First-principles data

At the DFT-r2SCAN level, Gd(OH)Se in P2_1/m, monoclinic shows an electron mass (at 10° from a) of 3.8 m_e, an electron mass (along b) of 4.3 m_e and an electron mass (at 10° from the normal to the ab plane) of 8.5 m_e.